Relaxed structures from a DFT study of these cases:
- an O vacancy with added 2 F near the interface of monoclinic HfO2(001) on amorphous SiO2
- an O vacancy near the interface of monoclinic HfO2(001) on amorphous SiO2

They can include metastable forms and reference structures, such as a clean host or a free molecule. Learned potentials proposed many of the starting structures, and made any amorphous part.

A periodic cell (F2Hf50O177Si39, charge +1, net moment 1 μB), relaxed in r2SCAN:
268
Lattice="11.4649 0 0 0.1224 11.5557 0 0 0 26.6217" pbc="T T T"
O 0.536 4.075 0.046
O 10.477 1.841 0.097
O 2.878 8.637 0.095
O 7.93 8.844 0.121
O 3.432 11.305 0.095
O 1.182 6.718 0.21
O 6.109 4.151 0.288
O 2.764 2.278 0.511
O 0.581 9.293 0.526
O 7.442 0.245 0.627
O 9.648 5.276 0.561
Hf 5.667 11.399 0.67
O 5.467 6.988 0.757
Hf 3.551 6.771 0.921
Hf 9.983 9.012 0.974
Hf 0.765 2.227 1.214
Hf 7.722 4.495 1.219
Hf 9.113 0.789 1.397
Hf 4.695 3.184 1.372
Hf 0.126 5.578 1.583
Hf 2.394 10.091 1.556
O 3.572 4.894 1.737
Hf 6.814 7.991 1.679
O 1.166 0.3 1.776
O 8.28 2.691 1.792
O 5.825 9.72 1.879
O 10.614 7.348 2
O 5.454 1.447 2.359
O 10.12 10.688 2.407
O 0.897 3.766 2.54
O 7.742 6.16 2.466
O 3.275 8.345 2.571
O 10.792 1.748 2.734
O 8.601 8.673 2.722
O 6.274 4.029 2.809
O 1.649 6.279 2.839
O 3.839 10.966 2.786
O 3.537 2.86 3.239
O 8.133 0.563 3.291
O 10.342 5.13 3.272
O 1.258 9.745 3.32
O 5.886 7.585 3.503
Hf 7.118 2.294 3.667
Hf 2.6 4.621 3.684
Hf 9.482 6.973 3.708
Hf 4.818 9.346 3.741
Hf 0.313 11.554 3.653
Hf 3.955 1.055 4.021
Hf 10.83 3.342 4.145
Hf 1.756 7.926 4.142
Hf 8.653 10.298 4.094
Hf 6.312 5.686 4.163
O 1.915 0.812 4.392
O 8.823 3.056 4.489
O 4.305 5.411 4.454
O 11.208 7.613 4.547
O 6.633 10.044 4.451
O 5.848 1.316 5.036
O 1.288 3.628 5.097
O 8.214 5.92 5.129
O 10.534 10.537 5.062
O 3.635 8.255 5.163
O 11.118 1.455 5.332
O 6.568 3.785 5.379
O 2.039 6.06 5.409
O 8.914 8.383 5.369
O 4.35 10.726 5.357
O 3.573 2.024 5.923
O 8.262 11.282 5.94
O 10.479 4.295 6.005
O 1.363 8.883 6.039
O 5.944 6.58 6.059
Hf 1.565 1.739 6.268
Hf 8.452 4.053 6.343
Hf 3.916 6.36 6.344
Hf 6.264 10.964 6.29
Hf 10.818 8.603 6.351
Hf 9.879 0.417 6.704
Hf 5.295 2.755 6.701
Hf 3.108 9.681 6.746
Hf 0.753 5.033 6.76
Hf 7.692 7.34 6.79
O 2.058 11.426 7.002
O 8.899 2.215 7.112
O 4.313 4.53 7.118
O 11.173 6.751 7.128
O 6.685 9.117 7.103
O 6.177 1.055 7.664
O 1.636 3.332 7.717
O 10.868 10.276 7.663
O 8.553 5.64 7.798
O 3.982 7.941 7.764
O 4.772 10.536 7.941
O 0.05 1.306 7.95
O 6.969 3.636 7.995
O 2.399 5.922 8.018
O 9.324 8.201 8.017
O 8.802 0.094 8.539
O 4.286 2.469 8.563
O 11.195 4.713 8.706
O 6.635 7.038 8.699
O 2.199 9.446 8.662
Hf 7.849 1.877 8.894
Hf 3.271 4.205 8.945
Hf 5.647 8.814 8.938
Hf 1.063 11.135 8.873
Hf 10.263 6.499 9.056
Hf 4.669 0.618 9.284
Hf 9.369 9.842 9.326
Hf 0.097 2.847 9.386
Hf 7.051 5.201 9.427
Hf 2.475 7.546 9.354
O 0.464 7.58 9.526
O 2.657 0.415 9.595
O 7.376 9.536 9.738
O 9.56 2.509 9.832
O 5.005 4.931 9.859
O 11.237 10.136 10.223
O 6.555 0.845 10.28
O 1.96 3.246 10.325
O 8.884 5.418 10.445
O 4.4 7.765 10.426
O 0.424 0.968 10.536
O 5.129 10.24 10.523
O 7.262 3.307 10.551
O 2.696 5.677 10.642
O 9.583 7.933 10.675
O 4.269 1.629 11.097
F 11.462 5.961 11.172
O 2.087 8.7 11.194
O 8.953 10.933 11.161
O 11.209 3.506 11.449
Hf 2.264 1.222 11.528
O 6.627 6.123 11.527
Hf 9.172 3.605 11.63
Hf 4.631 5.919 11.633
Hf 11.482 8.286 11.626
Hf 7.062 10.443 11.607
Hf 6.074 2.211 11.807
Hf 1.398 4.623 11.925
Hf 3.939 9.431 11.936
Hf 10.738 11.539 11.864
Hf 8.42 7.019 12.147
O 2.93 11.042 12.172
O 7.476 8.703 12.413
O 4.903 3.884 12.531
O 11.015 9.839 12.712
O 9.58 1.613 12.823
O 1.48 7.398 12.782
O 7.136 0.661 12.895
O 2.435 2.898 12.856
O 9.274 5.021 13.045
O 7.578 3.063 13.067
O 10.367 7.245 13.139
O 4.108 7.657 13.074
O 5.409 10.493 13.097
O 0.711 0.662 13.159
O 3.007 5.444 13.246
O 4.705 1.584 13.615
Si 3.892 3.077 13.555
F 0.263 5.144 13.622
Si 8.194 1.679 13.667
Si 2.753 6.98 13.702
Si 10.098 5.926 14.131
Si 5.007 0.049 14.257
O 1.615 9.862 14.34
Si 0.849 11.324 14.501
O 8.563 6.729 14.599
O 3.783 3.503 15.067
O 3.886 11.037 15.07
O 10.798 11.053 15.062
O 2.392 7.454 15.207
O 8.167 1.664 15.286
O 6.115 0.225 15.399
O 10.494 5.371 15.625
Si 1.632 8.843 15.617
O 1.527 0.477 15.745
O 8.992 9.144 15.65
Si 8.43 7.643 15.943
O 11.542 8.665 16.011
Si 10.392 9.832 16.059
Si 6.854 1.378 16.249
Si 2.906 11.179 16.339
O 5.946 2.726 16.389
Si 4.565 3.592 16.472
O 6.914 7.719 16.451
O 4.771 5.176 16.688
O 2.44 9.671 16.767
Si 10.426 5.845 17.188
O 9.267 6.977 17.174
O 10.312 10.439 17.532
O 3.496 0.391 17.55
O 3.54 3.03 17.575
O 0.385 6.492 17.58
O 7.188 0.795 17.713
O 4.691 7.698 17.658
Si 6.207 8.281 17.797
O 6.46 9.866 17.818
Si 4.337 6.13 17.929
O 10.15 4.71 18.342
O 2.795 5.97 18.295
Si 3.138 1.721 18.42
Si 7.08 11.07 18.715
O 1.568 1.683 18.761
Si 1.355 6.374 18.864
Si 10.125 10.638 19.115
O 5.237 5.582 19.151
O 6.771 7.705 19.216
O 8.521 10.728 19.387
O 10.79 0.415 19.553
O 1.433 7.776 19.637
O 4.063 1.734 19.724
Si 10.835 4.416 19.821
Si 0.468 1.483 19.941
O 0.764 5.241 19.853
O 10.815 9.404 19.91
O 5.96 11.318 19.851
O 11.145 2.87 20.096
Si 6.283 6.407 20.056
O 7.539 5.473 20.384
Si 0.796 8.958 20.507
O 1.877 10.176 20.487
Si 4.899 0.763 20.703
O 9.912 4.868 21.073
O 1.273 1.031 21.292
O 5.499 6.766 21.439
O 5.968 1.669 21.498
Si 2.275 11.253 21.647
O 3.883 11.552 21.602
Si 8.424 5.008 21.653
O 5.272 4.145 21.947
O 0.595 8.502 22.052
O 7.808 3.588 22.21
Si 6.306 2.97 22.377
Si 5.06 5.648 22.529
O 8.35 6.176 22.797
O 3.563 5.781 23.06
O 1.781 10.599 23.071
Si 0.781 9.335 23.424
O 6.006 5.779 23.839
O 6.049 2.451 23.9
O 10.809 9.823 23.96
Si 7.379 6.568 24.051
O 10.102 0.699 24.33
O 1.685 4.726 24.347
O 7.083 8.129 24.296
O 11.256 2.971 24.404
Si 3.215 5.17 24.53
O 8.289 10.369 24.488
O 3.513 1.403 24.582
O 1.337 8.379 24.603
O 10.664 5.468 24.77
Si 9.809 10.754 24.8
Si 4.789 2.41 24.888
O 4.106 3.864 24.917
Si 0.324 4.354 25.059
Si 11.079 1.604 25.198
Si 7.267 9.399 25.299
O 8.096 5.994 25.402
O 1.107 1.046 25.674
O 3.47 6.224 25.675
O 5.938 10.199 25.708
Si 9.664 6.188 25.808
Si 2.742 1.071 25.973
O 10.119 7.702 26.012
Si 1.378 8.204 26.2
O 5.196 1.813 26.363
O 9.969 10.76 26.422

A periodic cell (F2Hf50O177Si39), relaxed in r2SCAN:
268
Lattice="11.4649 0 0 0.1224 11.5557 0 0 0 26.6217" pbc="T T T"
O 0.53 4.083 0.045
O 10.478 1.845 0.093
O 2.872 8.647 0.083
O 7.93 8.854 0.12
O 3.433 11.314 0.085
O 1.175 6.724 0.205
O 6.112 4.163 0.285
O 2.757 2.289 0.5
O 0.577 9.302 0.516
O 7.44 0.259 0.618
O 9.646 5.284 0.56
O 5.462 7.008 0.747
Hf 5.664 11.413 0.684
Hf 3.549 6.786 0.929
Hf 9.981 9.023 0.978
Hf 0.762 2.237 1.218
Hf 7.722 4.505 1.223
Hf 9.108 0.801 1.399
Hf 4.698 3.197 1.375
Hf 0.125 5.586 1.589
Hf 2.393 10.102 1.55
O 3.579 4.907 1.731
Hf 6.814 7.996 1.683
O 1.165 0.312 1.764
O 8.284 2.703 1.788
O 5.837 9.733 1.877
O 10.613 7.357 1.993
O 5.455 1.455 2.352
O 10.116 10.698 2.394
O 0.898 3.775 2.538
O 7.74 6.17 2.463
O 3.277 8.358 2.557
O 10.791 1.756 2.732
O 8.602 8.681 2.72
O 6.274 4.036 2.808
O 1.657 6.286 2.828
O 3.845 10.979 2.768
O 3.538 2.873 3.226
O 8.13 0.575 3.283
O 10.339 5.139 3.265
O 1.253 9.756 3.297
O 5.881 7.594 3.495
Hf 0.194 0.013 3.654
Hf 7.122 2.309 3.678
Hf 2.604 4.634 3.692
Hf 9.482 6.985 3.714
Hf 4.822 9.362 3.74
Hf 3.957 1.068 4.021
Hf 1.758 7.94 4.136
Hf 8.653 10.311 4.097
Hf 10.834 3.356 4.153
Hf 6.311 5.698 4.174
O 1.916 0.826 4.379
O 6.637 10.049 4.449
O 8.828 3.064 4.489
O 4.307 5.418 4.455
O 11.21 7.611 4.54
O 5.851 1.333 5.029
O 10.534 10.558 5.045
O 1.292 3.651 5.09
O 8.217 5.936 5.123
O 3.637 8.271 5.148
O 11.124 1.473 5.331
O 4.359 10.752 5.336
O 6.575 3.801 5.379
O 2.045 6.082 5.407
O 8.924 8.398 5.366
O 3.574 2.051 5.901
O 8.263 11.302 5.93
O 10.483 4.318 5.996
O 1.357 8.922 5.985
O 5.945 6.6 6.051
Hf 1.567 1.761 6.274
Hf 6.265 10.977 6.295
Hf 8.456 4.064 6.354
Hf 3.913 6.375 6.362
Hf 10.823 8.615 6.351
Hf 9.881 0.43 6.711
Hf 5.289 2.772 6.711
Hf 3.101 9.698 6.727
Hf 0.761 5.053 6.772
Hf 7.695 7.352 6.8
O 2.078 11.463 6.988
O 8.904 2.227 7.114
O 4.323 4.549 7.119
O 11.197 6.778 7.137
O 6.704 9.138 7.102
O 10.864 10.287 7.638
O 6.178 1.068 7.657
O 1.641 3.347 7.708
O 3.992 7.969 7.75
O 8.558 5.648 7.788
O 4.774 10.548 7.925
O 0.055 1.317 7.952
O 6.971 3.641 7.995
O 2.409 5.942 8.027
O 9.33 8.204 8.021
O 8.798 0.097 8.538
O 4.266 2.473 8.545
O 2.15 9.448 8.556
O 11.191 4.718 8.685
O 6.638 7.045 8.68
Hf 7.85 1.883 8.903
Hf 5.647 8.828 8.941
Hf 1.068 11.148 8.869
Hf 3.263 4.23 8.966
Hf 10.272 6.504 9.071
Hf 4.667 0.626 9.287
Hf 9.37 9.842 9.339
Hf 0.108 2.865 9.407
Hf 7.045 5.211 9.432
Hf 2.489 7.618 9.384
O 2.664 0.385 9.618
O 0.482 7.567 9.552
O 9.563 2.516 9.829
O 7.375 9.519 9.754
O 5.01 4.929 9.853
O 11.228 10.177 10.181
O 6.557 0.844 10.273
O 1.955 3.284 10.323
O 8.879 5.423 10.43
O 4.432 7.764 10.399
O 0.432 0.985 10.546
O 5.109 10.248 10.515
O 7.269 3.306 10.552
O 2.713 5.693 10.658
O 9.629 7.941 10.68
O 4.27 1.665 11.07
F 11.349 5.925 11.112
O 2.111 8.764 11.137
O 8.95 10.907 11.182
Hf 2.266 1.254 11.541
O 11.211 3.523 11.45
O 6.636 6.138 11.499
Hf 9.178 3.595 11.634
Hf 4.64 5.931 11.628
Hf 7.043 10.415 11.627
Hf 0.135 8.19 11.65
Hf 6.076 2.2 11.809
Hf 10.756 11.489 11.844
Hf 3.843 9.441 11.901
Hf 1.372 4.723 11.984
Hf 8.457 7.019 12.114
O 2.974 11.128 12.253
O 7.496 8.69 12.432
O 4.95 3.888 12.508
O 11.094 9.782 12.667
O 9.59 1.595 12.802
O 1.394 6.942 12.761
O 7.141 0.638 12.893
O 2.434 2.931 12.851
O 9.191 5.038 13.039
O 4.004 7.654 13.02
O 7.589 3.038 13.07
O 5.407 10.491 13.098
O 0.692 0.645 13.166
O 10.345 7.209 13.171
O 3.135 5.348 13.308
Si 3.895 3.143 13.534
O 4.715 1.617 13.587
Si 8.209 1.65 13.65
F 0.125 4.963 13.66
Si 2.708 6.882 13.675
Si 4.988 0.072 14.222
Si 10.046 5.888 14.155
O 1.623 9.811 14.315
Si 0.837 11.271 14.477
O 8.553 6.696 14.671
O 10.778 10.986 15.015
O 3.807 3.469 15.078
O 3.863 11.093 15.054
O 2.382 7.413 15.176
O 8.182 1.632 15.274
O 6.086 0.242 15.388
Si 1.652 8.802 15.6
O 10.456 5.336 15.661
O 8.994 9.113 15.723
O 1.47 0.404 15.763
Si 8.433 7.61 16.001
O 0.1 8.646 16.033
Si 10.407 9.804 16.066
Si 6.862 1.369 16.228
Si 2.893 11.156 16.327
O 5.982 2.733 16.406
Si 4.587 3.574 16.474
O 6.912 7.691 16.499
O 4.775 5.161 16.704
O 2.484 9.626 16.737
Si 10.418 5.812 17.216
O 9.268 6.954 17.243
O 10.367 10.466 17.523
O 3.454 0.362 17.563
O 3.561 3.006 17.578
O 0.39 6.445 17.592
O 7.197 0.779 17.695
O 4.678 7.684 17.683
Si 6.191 8.277 17.819
O 6.438 9.863 17.822
Si 4.34 6.111 17.943
O 2.802 5.938 18.326
Si 3.132 1.705 18.417
O 10.152 4.681 18.38
Si 7.088 11.064 18.699
O 1.562 1.706 18.772
Si 1.358 6.351 18.876
Si 10.143 10.64 19.101
O 5.251 5.574 19.165
O 6.754 7.723 19.249
O 8.536 10.711 19.357
O 10.793 0.416 19.573
O 1.435 7.763 19.631
O 4.057 1.708 19.725
Si 10.838 4.406 19.857
O 0.766 5.235 19.886
O 10.827 9.402 19.898
O 5.989 11.322 19.856
Si 0.475 1.482 19.957
Si 6.282 6.412 20.072
O 11.152 2.863 20.151
O 7.546 5.489 20.399
Si 0.803 8.95 20.499
O 1.891 10.162 20.482
Si 4.909 0.753 20.701
O 9.914 4.869 21.104
O 1.294 1.016 21.295
O 5.964 1.677 21.499
O 5.492 6.769 21.453
Si 2.293 11.236 21.645
O 3.902 11.53 21.603
Si 8.422 5.017 21.671
O 5.264 4.151 21.952
O 0.594 8.498 22.044
O 7.8 3.596 22.218
Si 6.299 2.976 22.381
Si 5.053 5.651 22.54
O 8.343 6.186 22.812
O 3.554 5.79 23.064
O 1.796 10.583 23.066
Si 0.78 9.331 23.419
O 6 5.782 23.848
O 6.044 2.457 23.902
O 10.81 9.835 23.943
Si 7.369 6.578 24.065
O 10.098 0.706 24.324
O 1.674 4.739 24.347
O 7.067 8.139 24.302
O 11.254 2.976 24.402
Si 3.204 5.181 24.537
O 8.289 10.368 24.479
O 3.51 1.413 24.577
O 1.327 8.372 24.597
O 10.65 5.47 24.766
Si 9.808 10.758 24.794
Si 4.782 2.42 24.891
O 4.098 3.874 24.91
Si 0.315 4.361 25.06
Si 11.078 1.606 25.196
Si 7.262 9.412 25.305
O 8.089 6.005 25.412
O 1.105 1.041 25.655
O 3.464 6.234 25.677
O 5.937 10.217 25.708
Si 9.661 6.199 25.811
Si 2.737 1.078 25.968
O 10.115 7.713 26.003
Si 1.372 8.209 26.198
O 5.192 1.827 26.363
O 9.969 10.763 26.412

A periodic cell (F2Hf50O177Si39, charge -2), relaxed in r2SCAN:
268
Lattice="11.4649 0 0 0.1224 11.5557 0 0 0 26.6217" pbc="T T T"
O 10.495 1.837 0.105
O 0.522 4.087 0.055
O 2.863 8.653 0.087
O 7.925 8.832 0.105
O 3.446 11.326 0.072
O 1.152 6.732 0.187
O 6.169 4.177 0.296
O 2.765 2.301 0.503
O 9.632 5.306 0.516
O 0.572 9.314 0.526
O 7.442 0.246 0.634
Hf 5.661 11.411 0.729
O 5.438 7.015 0.765
Hf 3.526 6.792 0.976
Hf 9.98 9.021 0.991
Hf 0.774 2.238 1.238
Hf 7.764 4.491 1.259
Hf 9.115 0.789 1.419
Hf 4.743 3.21 1.403
Hf 0.128 5.59 1.597
Hf 2.406 10.112 1.558
O 3.607 4.897 1.723
Hf 6.819 7.975 1.691
O 1.181 0.317 1.757
O 8.316 2.687 1.798
O 5.865 9.721 1.878
O 10.612 7.351 1.984
O 5.48 1.449 2.357
O 10.134 10.687 2.395
O 0.916 3.78 2.542
O 7.755 6.164 2.473
O 3.298 8.367 2.55
O 10.81 1.752 2.739
O 8.611 8.674 2.717
O 3.885 10.987 2.738
O 6.298 4.02 2.819
O 1.698 6.293 2.78
O 3.571 2.878 3.233
O 10.345 5.131 3.248
O 8.154 0.568 3.292
O 1.28 9.763 3.294
O 5.902 7.59 3.502
Hf 0.214 0.019 3.673
Hf 7.147 2.303 3.714
Hf 2.618 4.634 3.701
Hf 9.492 6.985 3.733
Hf 4.846 9.362 3.748
Hf 3.98 1.069 4.04
Hf 1.78 7.938 4.144
Hf 8.674 10.3 4.117
Hf 10.853 3.353 4.183
Hf 6.331 5.69 4.206
O 1.942 0.826 4.363
O 4.329 5.411 4.442
O 6.657 10.049 4.439
O 8.851 3.059 4.494
O 11.231 7.603 4.523
O 5.877 1.33 5.032
O 10.559 10.56 5.045
O 1.322 3.649 5.086
O 8.249 5.929 5.133
O 3.658 8.274 5.129
O 11.151 1.47 5.328
O 4.382 10.758 5.319
O 6.605 3.795 5.384
O 2.062 6.079 5.369
O 8.953 8.398 5.363
O 3.601 2.037 5.91
O 8.282 11.291 5.927
O 10.507 4.302 6.004
O 1.374 8.913 5.964
O 5.968 6.582 6.057
Hf 1.59 1.76 6.293
Hf 6.283 10.968 6.308
Hf 8.477 4.058 6.391
Hf 3.925 6.348 6.377
Hf 10.848 8.588 6.372
Hf 9.905 0.406 6.734
Hf 3.121 9.697 6.725
Hf 5.31 2.783 6.751
Hf 0.798 5.048 6.806
Hf 7.715 7.346 6.832
O 2.106 11.466 6.973
O 8.94 2.212 7.111
O 4.359 4.537 7.108
O 11.208 6.762 7.124
O 6.715 9.129 7.071
O 10.892 10.257 7.641
O 6.203 1.046 7.66
O 1.637 3.317 7.703
O 4.016 7.964 7.714
O 8.588 5.635 7.81
O 0.07 1.275 7.943
O 4.789 10.542 7.912
O 7.01 3.623 7.994
O 2.427 5.923 7.966
O 9.346 8.19 8.024
O 8.825 0.065 8.528
O 2.146 9.455 8.503
O 4.317 2.472 8.585
O 11.233 4.725 8.704
O 6.705 7.075 8.686
Hf 7.871 1.862 8.906
Hf 1.081 11.125 8.88
Hf 5.659 8.821 8.95
Hf 3.319 4.232 9.067
Hf 10.288 6.506 9.133
Hf 4.698 0.607 9.307
Hf 0.12 2.843 9.386
Hf 2.502 7.614 9.351
Hf 9.386 9.799 9.374
Hf 7.093 5.231 9.499
O 0.46 7.592 9.519
O 2.702 0.338 9.62
O 5.074 5.043 9.734
O 7.383 9.555 9.72
O 9.59 2.438 9.829
O 11.248 10.149 10.2
O 6.598 0.831 10.273
O 1.976 3.146 10.267
O 4.436 7.826 10.354
O 0.463 0.936 10.546
O 7.285 3.283 10.531
O 8.992 5.343 10.467
O 2.579 5.918 10.54
O 5.137 10.277 10.512
O 9.629 7.904 10.732
O 4.32 1.605 11.118
O 2.117 8.787 11.076
F 0.07 5.961 11.247
O 8.965 10.908 11.176
O 11.276 3.491 11.391
Hf 2.301 1.178 11.547
O 6.703 6.022 11.487
Hf 9.261 3.583 11.598
Hf 4.526 5.772 11.582
Hf 7.037 10.459 11.6
Hf 0.155 8.192 11.655
Hf 6.125 2.213 11.822
Hf 1.66 4.564 11.81
Hf 3.865 9.374 11.866
Hf 10.77 11.467 11.854
Hf 8.327 7 12.314
O 3 11.072 12.287
O 7.45 8.72 12.354
O 5.053 3.823 12.66
O 11.061 9.769 12.709
O 7.163 0.646 12.908
O 9.639 1.532 12.853
O 2.513 2.818 12.872
O 7.657 3.036 13.046
O 1.361 7.343 13.037
O 4.053 7.675 13.031
O 5.434 10.453 13.112
O 0.703 0.624 13.179
O 9.454 4.804 13.164
O 3.058 5.436 13.239
O 10.338 7.119 13.253
Si 3.958 3.019 13.567
O 4.736 1.527 13.681
Si 8.245 1.653 13.653
F 0.498 4.926 13.665
Si 2.737 6.974 13.707
Si 10.523 5.678 13.953
O 7.982 6.804 14.341
Si 5.138 11.538 14.266
O 1.663 9.846 14.366
Si 0.853 11.277 14.502
O 3.782 3.49 15.074
O 10.815 10.97 15.099
O 3.932 10.978 15.156
O 8.175 1.659 15.287
O 2.541 7.45 15.279
O 6.135 0.186 15.418
O 8.996 8.999 15.475
O 10.552 5.383 15.55
Si 1.675 8.79 15.605
O 1.528 0.461 15.744
Si 8.194 7.588 15.706
O 0.106 8.56 15.945
Si 10.373 9.668 15.965
Si 6.856 1.368 16.224
O 5.948 2.722 16.403
O 6.768 7.871 16.401
Si 2.884 11.145 16.352
Si 4.568 3.592 16.46
O 4.756 5.178 16.726
O 2.38 9.658 16.811
O 8.982 6.798 16.932
Si 10.258 5.832 17.077
O 10.171 10.175 17.483
O 3.43 0.373 17.596
O 3.538 3.035 17.57
O 7.177 0.805 17.715
O 0.095 6.597 17.66
O 4.567 7.725 17.655
Si 6.084 8.321 17.768
Si 4.184 6.16 17.884
O 6.318 9.907 17.882
O 2.604 5.999 18.109
O 10.025 4.637 18.2
Si 3.087 1.738 18.395
O 1.506 1.762 18.707
Si 7.026 11.096 18.716
Si 1.197 6.346 18.801
Si 10.06 10.541 19.03
O 4.964 5.655 19.214
O 6.657 7.685 19.167
O 10.775 0.332 19.34
O 8.471 10.707 19.372
O 3.972 1.765 19.734
Si 10.704 4.345 19.675
O 0.669 5.115 19.715
O 1.343 7.67 19.697
Si 0.371 1.447 19.818
O 10.75 9.368 19.924
O 5.942 11.394 19.881
O 10.963 2.789 19.994
Si 6.125 6.421 20.024
O 7.364 5.436 20.301
Si 0.725 8.901 20.512
O 1.824 10.104 20.46
Si 4.816 0.796 20.701
O 9.786 4.866 20.909
O 1.152 0.976 21.181
O 5.84 1.708 21.543
Si 8.318 5.023 21.54
O 5.445 6.814 21.454
Si 2.186 11.23 21.583
O 3.789 11.549 21.558
O 5.212 4.193 21.98
O 7.745 3.607 22.149
O 0.534 8.481 22.067
Si 6.244 3.01 22.389
Si 5.022 5.702 22.555
O 8.283 6.218 22.659
O 1.702 10.614 23.024
O 3.535 5.837 23.105
Si 0.727 9.342 23.423
O 6.004 5.84 23.832
O 6.066 2.501 23.921
O 10.752 9.827 23.941
Si 7.391 6.626 23.977
O 7.093 8.185 24.246
O 10.109 0.71 24.332
O 11.232 2.987 24.416
O 1.706 4.678 24.364
O 8.259 10.42 24.5
O 3.534 1.453 24.587
Si 3.212 5.194 24.574
O 1.317 8.418 24.602
O 10.709 5.506 24.75
Si 9.786 10.774 24.81
Si 4.809 2.45 24.922
O 4.145 3.913 24.933
Si 0.327 4.361 25.072
Si 11.087 1.611 25.209
O 8.151 6.038 25.278
Si 7.251 9.424 25.309
O 1.124 1.052 25.633
O 3.438 6.254 25.706
O 5.923 10.213 25.725
Si 9.687 6.228 25.773
Si 2.751 1.098 25.973
O 10.134 7.74 25.986
Si 1.362 8.223 26.205
O 5.217 1.847 26.382
O 9.964 10.767 26.42
